DFT results

With r2SCAN meta-GGA, we obtain for Al3RuNb12 (Pmmm, no. 47) an interband contribution to ε_2 at 3 eV of 19 and an interband contribution to ε_2 at 5 eV of 11.
With r2SCAN meta-GGA, we obtain for SnInSr (P-6m2, no. 187) an interband contribution to ε_2 at 3 eV of 14 and an interband contribution to ε_2 at 5 eV of 4.4.
Calculations on Zn8Au2Ir (Immm, no. 71) with r2SCAN meta-GGA yield an interband contribution to ε_2 at 3 eV of 14 and an interband contribution to ε_2 at 5 eV of 6.2.
With r2SCAN meta-GGA, we obtain for PdLa4 (I4/m, no. 87) an interband contribution to ε_2 at 0.5 eV of 76, an interband contribution to ε_2 at 0.75 eV of 53, an interband contribution to ε_2 at 1 eV of 41, an interband contribution to ε_2 at 1.25 eV of 36, an interband contribution to ε_2 at 1.5 eV of 33 and an interband contribution to ε_2 at 2 eV of 21.
Calculations on AuPt2Ru (R-3m, no. 166) with r2SCAN meta-GGA yield an interband contribution to ε_2 at 3 eV of 13 and an interband contribution to ε_2 at 5 eV of 5.0.
Calculations on Al3ZnLa4 (R-3m, no. 166) with r2SCAN meta-GGA yield an interband contribution to ε_2 at 0.5 eV of 25, an interband contribution to ε_2 at 0.75 eV of 17, an interband contribution to ε_2 at 1 eV of 31, an interband contribution to ε_2 at 1.25 eV of 42, an interband contribution to ε_2 at 1.5 eV of 38 and an interband contribution to ε_2 at 2 eV of 23.
Calculations on Zn4Pd4Ba3 (I-43m, no. 217) with r2SCAN meta-GGA yield an interband contribution to ε_2 at 0.5 eV of 57, an interband contribution to ε_2 at 0.75 eV of 33, an interband contribution to ε_2 at 1 eV of 43, an interband contribution to ε_2 at 1.25 eV of 20, an interband contribution to ε_2 at 1.5 eV of 15 and an interband contribution to ε_2 at 2 eV of 11.
Calculations on CaMg2Pt2 (I4/mmm) with r2SCAN meta-GGA yield an interband contribution to ε_2 at 3 eV of 10 and an interband contribution to ε_2 at 5 eV of 3.7.
Calculations on AlIn4Ag3Ba2 (P-4m2, no. 115) with r2SCAN meta-GGA yield an interband contribution to ε_2 at 0.5 eV of 82, an interband contribution to ε_2 at 0.75 eV of 40, an interband contribution to ε_2 at 1 eV of 25, an interband contribution to ε_2 at 1.25 eV of 22, an interband contribution to ε_2 at 1.5 eV of 19 and an interband contribution to ε_2 at 2 eV of 13.
Calculations on GaBaSi (P-6m2, no. 187) with r2SCAN meta-GGA yield an interband contribution to ε_2 at 3 eV of 11 and an interband contribution to ε_2 at 5 eV of 7.4.
Calculations on AgPd12Hf3 (P4/mmm, no. 123) with r2SCAN meta-GGA yield an interband contribution to ε_2 at 0.5 eV of 26, an interband contribution to ε_2 at 0.75 eV of 27, an interband contribution to ε_2 at 1 eV of 16, an interband contribution to ε_2 at 1.25 eV of 12, an interband contribution to ε_2 at 1.5 eV of 13 and an interband contribution to ε_2 at 2 eV of 30.
Calculations on Ru2YB2 (I4/mmm, no. 139) with r2SCAN meta-GGA yield an interband contribution to ε_2 at 3 eV of 9.5 and an interband contribution to ε_2 at 5 eV of 9.1.
Calculations on Ti2RhS4 (C2/m, no. 12) with r2SCAN meta-GGA yield an interband contribution to ε_2 at 0.5 eV of 40, an interband contribution to ε_2 at 0.75 eV of 39, an interband contribution to ε_2 at 1 eV of 27, an interband contribution to ε_2 at 1.25 eV of 20, an interband contribution to ε_2 at 1.5 eV of 18 and an interband contribution to ε_2 at 2 eV of 13.
With r2SCAN meta-GGA, we obtain for Bi3O5 (C2/m, no. 12) an interband contribution to ε_2 at 0.5 eV of 0.00, an interband contribution to ε_2 at 0.75 eV of 0.00, an interband contribution to ε_2 at 1 eV of 0.00, an interband contribution to ε_2 at 1.25 eV of 0.05, an interband contribution to ε_2 at 1.5 eV of 0.56 and an interband contribution to ε_2 at 2 eV of 0.75.
Calculations on SnZn5La2 (Cmcm, no. 63) with r2SCAN meta-GGA yield an interband contribution to ε_2 at 0.5 eV of 68, an interband contribution to ε_2 at 0.75 eV of 40, an interband contribution to ε_2 at 1 eV of 30, an interband contribution to ε_2 at 1.25 eV of 27, an interband contribution to ε_2 at 1.5 eV of 27 and an interband contribution to ε_2 at 2 eV of 22.
Calculations on RhY2Te (R3m, no. 160) with r²SCAN+rVV10 yield an interband contribution to ε_2 at 3 eV of 9.9 and an interband contribution to ε_2 at 5 eV of 8.0.